Q: What does HSE06 hybrid DFT give for half-Heusler PdSnTi?
A: The calculated band gap is 0.73 eV.

Q: What does r2SCAN meta-GGA give for Ir2Mg3Ni (Cmmm)?
A: The calculated band gap is 0.00 eV.

Task: estimate the HSE06 hybrid DFT result for As2O13V4 (P1).
Answer: calculated band gap 2.82 eV

Task: estimate the HSE06 hybrid DFT result for F6NaOs (Fm-3m).
Answer: calculated band gap 3.65 eV

Q: What does HSE06 hybrid DFT give for GdMnCl6 (C2)?
A: The calculated band gap is 1.44 eV.

Q: What does r2SCAN+rVV10 give for LaSbSn2 (P4/mmm)?
A: The calculated band gap is 0.00 eV.

Q: What does r2SCAN meta-GGA give for IrZn4 (C2/c)?
A: The calculated band gap is 0.00 eV.

Q: What does HSE06 hybrid DFT give for CaCl4KTl (I4mm)?
A: The calculated band gap is 5.43 eV.

Task: estimate the HSE06 hybrid DFT result for C10H12O4S (P21).
Answer: calculated band gap 5.24 eV

Q: What does HSE06 hybrid DFT give for CsHSeO4 (cesium hydrogen selenate) (P2_1/c)?
A: The calculated band gap is 5.97 eV.

Task: estimate the HSE06 hybrid DFT result for Al2O3 (alumina) (R3m).
Answer: calculated band gap 6.04 eV
Experimentally, Al2O3 (α (sapphire), R-3c) has a band gap of 8.8 eV.

Q: What does r2SCAN meta-GGA give for Ag8Al3Ga2 (C2/m)?
A: The calculated band gap is 0.00 eV.